First-principles data

Br₆Na₂RbSb in R3 / HSE / calculated minimum vertical gap between the valence and conduction bands: 4.00 eV / calculated band gap including spin-orbit coupling: 3.65 eV / calculated minimum direct band gap with spin-orbit coupling: 3.65 eV
Tl2Re3S6 in C2/c / HSE / calculated minimum vertical gap between the valence and conduction bands: 2.01 eV / calculated band gap including spin-orbit coupling: 1.73 eV / calculated minimum direct band gap with spin-orbit coupling: 1.86 eV
K8Bi2Se in Immm / HSE / calculated minimum vertical gap between the valence and conduction bands: 0.72 eV / calculated band gap including spin-orbit coupling: 0.28 eV / calculated minimum direct band gap with spin-orbit coupling: 0.36 eV
Pd(SO₄)₂·2H₂O in P2₁/c / HSE / calculated minimum vertical gap between the valence and conduction bands: 3.04 eV / calculated band gap including spin-orbit coupling: 3.02 eV
O₈SnZr₃ in P4̄3m / HSE / calculated minimum vertical gap between the valence and conduction bands: 5.82 eV / calculated band gap including spin-orbit coupling: 5.77 eV / calculated minimum direct band gap with spin-orbit coupling: 5.82 eV
BaCs₂O₆Os in Fm3̄m / HSE / calculated minimum vertical gap between the valence and conduction bands: 2.30 eV / calculated band gap including spin-orbit coupling: 2.23 eV / calculated minimum direct band gap with spin-orbit coupling: 2.25 eV
ordered Na₀.₅Li₀.₅SnBr₃ in R3 / HSE / calculated minimum vertical gap between the valence and conduction bands: 3.47 eV / calculated band gap including spin-orbit coupling: 3.19 eV / calculated minimum direct band gap with spin-orbit coupling: 3.21 eV
Br₆InSmSr in P3̄1c / HSE (remark: 4f levels left out) / calculated minimum vertical gap between the valence and conduction bands: 3.90 eV
CoO₅Ra₃ in I4/mcm / HSE / calculated minimum vertical gap between the valence and conduction bands: 1.98 eV / calculated band gap including spin-orbit coupling: 1.88 eV
C₉H₆CoN₈O₂ in C2 / HSE / calculated minimum vertical gap between the valence and conduction bands: 3.35 eV
Rb3Ac3ZrO8 in R-3m / r²SCAN / calculated minimum vertical gap between the valence and conduction bands: 3.10 eV / calculated band gap including spin-orbit coupling: 2.83 eV
FO₆PaSe₂ in C2/c / HSE / calculated minimum vertical gap between the valence and conduction bands: 4.41 eV / calculated band gap including spin-orbit coupling: 4.20 eV / calculated minimum direct band gap with spin-orbit coupling: 4.25 eV